{"formula": "monoclinic Y₁₀Ta₄O₂₅", "sg": "Pm", "xc": "DFT (r2SCAN)", "electrons per atom (filled shells, Y 4d)": 1.1, "band centre from the valence band top (filled shells, Y 4d) [eV]": -2.51, "electrons per atom (filled shells, Ta 5d)": 2.3, "band centre from the valence band top (filled shells, Ta 5d) [eV]": -4.05, "electrons per atom (filled shells, O 2p)": 4.9, "band centre from the valence band top (filled shells, O 2p) [eV]": -2.13}
{"formula": "rhombohedral CaFe₂Sb₂(PO₄)₆", "sg": "R3̄", "xc": "r2SCAN+U", "electrons per atom (filled shells, Fe 3d)": 5.6, "band centre from the valence band top (filled shells, Fe 3d) [eV]": -5.40, "electrons per atom (filled shells, Sb 5s)": 0.7, "band centre from the valence band top (filled shells, Sb 5s) [eV]": -10.03, "electrons per atom (filled shells, Sb 5p)": 1.1, "band centre from the valence band top (filled shells, Sb 5p) [eV]": -6.76}
{"formula": "orthorhombic La₂SnBi", "sg": "Cmcm", "xc": "r2SCAN+rVV10", "electrons per atom (filled shells, La 5d)": 2.1, "electrons per atom (filled shells, La 4f)": 0.1, "band centre from the Fermi level (filled shells, La 4f) [eV]": -1.45, "electrons per atom (filled shells, Sn 5s)": 1.4, "band centre from the Fermi level (filled shells, Sn 5s) [eV]": -7.13, "electrons per atom (filled shells, Sn 5p)": 2.8}
{"formula": "triclinic Rb₂MgHgI₆", "sg": "P1", "xc": "r2SCAN+rVV10", "electrons per atom (filled shells, Rb 4p)": 6.0, "band centre from the valence band top (filled shells, Rb 4p) [eV]": -10.27, "electrons per atom (filled shells, Hg 5d)": 10, "band centre from the valence band top (filled shells, Hg 5d) [eV]": -6.27, "electrons per atom (filled shells, I 5p)": 5.6, "band centre from the valence band top (filled shells, I 5p) [eV]": -1.43}
{"formula": "orthorhombic HgH", "sg": "Fddd", "xc": "r2SCAN+rVV10", "electrons per atom (filled shells, Hg 5d)": 10, "band centre from the Fermi level (filled shells, Hg 5d) [eV]": -6.59, "electrons per atom (filled shells, H 1s)": 1.0, "band centre from the Fermi level (filled shells, H 1s) [eV]": -7.05}
{"formula": "LaYTe6", "sg": "Amm2", "xc": "r2SCAN+rVV10", "electrons per atom (filled shells, Te 5p)": 4.2, "band centre from the Fermi level (filled shells, Te 5p) [eV]": -2.63}
{"formula": "Hf3TiO8", "sg": "I-42m", "xc": "DFT (r2SCAN)", "electrons per atom (filled shells, Hf 5d)": 1.6, "band centre from the valence band top (filled shells, Hf 5d) [eV]": -3.40, "electrons per atom (filled shells, Ti 3d)": 2.0, "band centre from the valence band top (filled shells, Ti 3d) [eV]": -3.00, "electrons per atom (filled shells, O 2p)": 4.9, "band centre from the valence band top (filled shells, O 2p) [eV]": -2.39}
{"formula": "hexagonal Ni₂AsTe₂", "sg": "P6₃/mmc", "xc": "r2SCAN+rVV10", "electrons per atom (filled shells, Ni 3d)": 8.8, "band centre from the Fermi level (filled shells, Ni 3d) [eV]": -2.47, "electrons per atom (filled shells, As 4s)": 1.8, "band centre from the Fermi level (filled shells, As 4s) [eV]": -11.62, "electrons per atom (filled shells, As 4p)": 3.6, "band centre from the Fermi level (filled shells, As 4p) [eV]": -4.38}
{"formula": "tetragonal ordered Ta₀.₃₇₅Nb₀.₆₂₅", "sg": "P4/mmm", "xc": "DFT (r2SCAN)", "electrons per atom (filled shells, Ta 5d)": 3.9, "band centre from the Fermi level (filled shells, Ta 5d) [eV]": -1.65, "electrons per atom (filled shells, Nb 4d)": 4.3, "band centre from the Fermi level (filled shells, Nb 4d) [eV]": -1.67}
{"formula": "rhombohedral NaTl₂PuI₆", "sg": "R3", "xc": "r2SCAN+U", "electrons per atom (filled shells, Tl 6s)": 2.0, "band centre from the valence band top (filled shells, Tl 6s) [eV]": -3.87, "electrons per atom (filled shells, Tl 6p)": 0.8, "electrons per atom (filled shells, Pu 6d)": 2.0, "electrons per atom (filled shells, Pu 5f)": 5.3, "band centre from the valence band top (filled shells, Pu 5f) [eV]": -0.82}
{"formula": "tetragonal ZrCoGe₂", "sg": "P4/nmm", "xc": "DFT (r2SCAN)", "electrons per atom (filled shells, Zr 4d)": 3.1, "band centre from the Fermi level (filled shells, Zr 4d) [eV]": -2.48, "electrons per atom (filled shells, Co 3d)": 7.9, "band centre from the Fermi level (filled shells, Co 3d) [eV]": -2.15, "electrons per atom (filled shells, Ge 4s)": 1.4, "band centre from the Fermi level (filled shells, Ge 4s) [eV]": -8.91}
{"formula": "TaTeSe", "sg": "P21/m", "xc": "r2SCAN+rVV10", "electrons per atom (filled shells, Se 4p)": 4.3, "band centre from the Fermi level (filled shells, Se 4p) [eV]": -4.04}
{"formula": "LaYPt2Ge4", "sg": "Immm", "xc": "DFT (r2SCAN)", "electrons per atom (filled shells, La 5d)": 2.1, "band centre from the Fermi level (filled shells, La 5d) [eV]": -2.61, "electrons per atom (filled shells, La 4f)": 0.2, "band centre from the Fermi level (filled shells, La 4f) [eV]": -1.83, "electrons per atom (filled shells, Y 4d)": 2.2, "band centre from the Fermi level (filled shells, Y 4d) [eV]": -3.19}
{"formula": "Y2IrO6", "sg": "P42/mnm", "xc": "DFT (r2SCAN)", "electrons per atom (filled shells, Y 4d)": 1.1, "band centre from the valence band top (filled shells, Y 4d) [eV]": -3.30, "electrons per atom (filled shells, Ir 5d)": 6.0, "band centre from the valence band top (filled shells, Ir 5d) [eV]": -5.08, "electrons per atom (filled shells, O 2p)": 4.9, "band centre from the valence band top (filled shells, O 2p) [eV]": -2.84}
{"formula": "rhombohedral Mo₈Ga₄₀C", "sg": "R3̄", "xc": "DFT (r2SCAN)", "electrons per atom (filled shells, C 2p)": 3.1, "band centre from the Fermi level (filled shells, C 2p) [eV]": -3.89}
{"formula": "monoclinic AgCuGeSe₃", "sg": "Cc", "xc": "DFT (r2SCAN)", "electrons per atom (filled shells, Ge 4p)": 2.2, "electrons per atom (filled shells, Se 4p)": 4.6, "band centre from the valence band top (filled shells, Se 4p) [eV]": -3.64}
{"formula": "monoclinic PmO(OH)", "sg": "P2₁/m", "xc": "DFT (r2SCAN)", "electrons per atom (filled shells, Pm 5d)": 1.2, "band centre from the valence band top (filled shells, Pm 5d) [eV]": -2.08, "electrons per atom (filled shells, O 2p)": 4.9, "band centre from the valence band top (filled shells, O 2p) [eV]": -1.92, "electrons per atom (filled shells, H 1s)": 0.3, "band centre from the valence band top (filled shells, H 1s) [eV]": -5.67}
{"formula": "LaIr2GaSi", "sg": "I4mm", "xc": "DFT (r2SCAN)", "electrons per atom (filled shells, Ga 4s)": 1.1, "band centre from the Fermi level (filled shells, Ga 4s) [eV]": -7.18, "electrons per atom (filled shells, Ga 4p)": 2.2, "band centre from the Fermi level (filled shells, Ga 4p) [eV]": -3.33, "electrons per atom (filled shells, Si 3p)": 2.7, "band centre from the Fermi level (filled shells, Si 3p) [eV]": -4.10}
{"formula": "tetragonal Sc₃Ir₂Au", "sg": "P4/mmm", "xc": "DFT (r2SCAN)", "electrons per atom (filled shells, Sc 3d)": 1.9, "band centre from the Fermi level (filled shells, Sc 3d) [eV]": -2.86, "electrons per atom (filled shells, Ir 5d)": 8.1, "band centre from the Fermi level (filled shells, Ir 5d) [eV]": -3.09, "electrons per atom (filled shells, Au 5d)": 9.6, "band centre from the Fermi level (filled shells, Au 5d) [eV]": -5.24}
{"formula": "Mn3Sb(PO4)4", "sg": "Pm", "xc": "r2SCAN+U", "electrons per atom (filled shells, P 3p)": 1.0, "band centre from the valence band top (filled shells, P 3p) [eV]": -6.90, "electrons per atom (filled shells, O 2p)": 5.0, "band centre from the valence band top (filled shells, O 2p) [eV]": -4.85}
{"formula": "EuCm3(PO4)4", "sg": "Cm", "xc": "DFT (r2SCAN)", "electrons per atom (filled shells, Cm 5f)": 7.1, "band centre from the valence band top (filled shells, Cm 5f) [eV]": -0.51, "electrons per atom (filled shells, P 3p)": 1.0, "band centre from the valence band top (filled shells, P 3p) [eV]": -5.55, "electrons per atom (filled shells, O 2p)": 4.9, "band centre from the valence band top (filled shells, O 2p) [eV]": -3.13}
{"formula": "tetragonal BaPdZnGe₂", "sg": "I4̄m2", "xc": "DFT (r2SCAN)", "electrons per atom (filled shells, Ba 5p)": 6.0, "band centre from the Fermi level (filled shells, Ba 5p) [eV]": -13.23, "electrons per atom (filled shells, Pd 4d)": 9.4, "band centre from the Fermi level (filled shells, Pd 4d) [eV]": -3.03, "electrons per atom (filled shells, Zn 3d)": 10, "band centre from the Fermi level (filled shells, Zn 3d) [eV]": -7.46}
{"formula": "Ba4GaSb4", "sg": "P42/nmc", "xc": "r2SCAN+rVV10", "electrons per atom (filled shells, Ba 5p)": 6.0, "band centre from the Fermi level (filled shells, Ba 5p) [eV]": -13.20, "electrons per atom (filled shells, Ga 4s)": 1.2, "band centre from the Fermi level (filled shells, Ga 4s) [eV]": -6.59, "electrons per atom (filled shells, Ga 4p)": 2.2, "electrons per atom (filled shells, Sb 5s)": 1.7}
{"formula": "monoclinic Rb₂KNaBr₄", "sg": "P2/m", "xc": "r2SCAN+rVV10", "electrons per atom (filled shells, Rb 4p)": 6.0, "band centre from the valence band top (filled shells, Rb 4p) [eV]": -8.83, "electrons per atom (filled shells, K 3p)": 6.0, "band centre from the valence band top (filled shells, K 3p) [eV]": -11.29, "electrons per atom (filled shells, Br 4p)": 5.8, "band centre from the valence band top (filled shells, Br 4p) [eV]": -0.52}
{"formula": "cubic Ag₃TaTe₄", "sg": "P4̄3m", "xc": "r2SCAN+rVV10", "electrons per atom (filled shells, Te 5p)": 4.5, "band centre from the valence band top (filled shells, Te 5p) [eV]": -2.64}
{"formula": "Rb2NbCl5F", "sg": "I4mm", "xc": "r2SCAN+rVV10", "electrons per atom (filled shells, Rb 4p)": 6.0, "band centre from the valence band top (filled shells, Rb 4p) [eV]": -10.80, "electrons per atom (filled shells, Nb 4d)": 3.0, "band centre from the valence band top (filled shells, Nb 4d) [eV]": -4.13, "electrons per atom (filled shells, Cl 3p)": 5.5, "band centre from the valence band top (filled shells, Cl 3p) [eV]": -3.65}
{"formula": "orthorhombic Fr₂CuTaS₄", "sg": "Fddd", "xc": "r2SCAN+rVV10", "electrons per atom (filled shells, Cu 3d)": 9.6, "band centre from the valence band top (filled shells, Cu 3d) [eV]": -1.87, "electrons per atom (filled shells, Ta 5d)": 3.8, "electrons per atom (filled shells, S 3p)": 4.8, "band centre from the valence band top (filled shells, S 3p) [eV]": -2.59}
{"formula": "trigonal Ac₂HgO₂S₂", "sg": "P3̄m1", "xc": "r2SCAN+rVV10", "electrons per atom (filled shells, O 2p)": 4.7, "band centre from the valence band top (filled shells, O 2p) [eV]": -1.84, "electrons per atom (filled shells, S 3p)": 4.8, "band centre from the valence band top (filled shells, S 3p) [eV]": -1.39}
{"formula": "monoclinic C₄H₁₀N₁₂O₈", "sg": "C2/c", "xc": "r2SCAN+rVV10", "electrons per atom (filled shells, C 2p)": 2.3, "band centre from the valence band top (filled shells, C 2p) [eV]": -5.85, "electrons per atom (filled shells, H 1s)": 0.5, "band centre from the valence band top (filled shells, H 1s) [eV]": -6.35, "electrons per atom (filled shells, O 2p)": 4.5, "band centre from the valence band top (filled shells, O 2p) [eV]": -3.58}
{"formula": "Rb4Ce3PaS8", "sg": "R-3m", "xc": "r2SCAN+rVV10", "electrons per atom (filled shells, Pa 5f)": 1.9, "band centre from the Fermi level (filled shells, Pa 5f) [eV]": -1.34, "electrons per atom (filled shells, S 3p)": 4.8, "band centre from the Fermi level (filled shells, S 3p) [eV]": -4.03}
{"formula": "orthorhombic Sr₂Rh₅Bi₄", "sg": "Fmmm", "xc": "DFT (r2SCAN)", "electrons per atom (filled shells, Rh 4d)": 8.6, "band centre from the Fermi level (filled shells, Rh 4d) [eV]": -2.31, "electrons per atom (filled shells, Bi 6s)": 1.7, "band centre from the Fermi level (filled shells, Bi 6s) [eV]": -11.82, "electrons per atom (filled shells, Bi 6p)": 3.4, "band centre from the Fermi level (filled shells, Bi 6p) [eV]": -3.79}
{"formula": "NaAg2IrBr8", "sg": "P-1", "xc": "r2SCAN+rVV10", "electrons per atom (filled shells, Ag 4d)": 9.7, "band centre from the Fermi level (filled shells, Ag 4d) [eV]": -3.32, "electrons per atom (filled shells, Ir 5d)": 7.5, "band centre from the Fermi level (filled shells, Ir 5d) [eV]": -2.50, "electrons per atom (filled shells, Br 4p)": 5.3, "band centre from the Fermi level (filled shells, Br 4p) [eV]": -2.60}